First-principles data

Formula & Symmetry & Method & Density [g/cm³] & Energy above competing phases [meV/atom] \\
\hline
Ca3Cu2(AsO4)4 & P1 & r2SCAN+U & 3.64 & 110 \\